Simulation summary

| compound | space group | case | theory | result |
|---|---|---|---|---|
| ordered Al0.5In0.5GaS3 | R3 | +5.4% shear strain between [0001] and [1-100] | PBEsol | mean distance to the nearest neighbour 2.383 Å; shortest distance from Ga to its first shell of neighbours 2.351 Å; longest distance from Ga to its first shell of neighbours 2.732 Å |
| Ge5C3 | R3m | at 2 GPa | SevenNet-0 (machine-learned potential) | volume 13.9 Å³ per atom |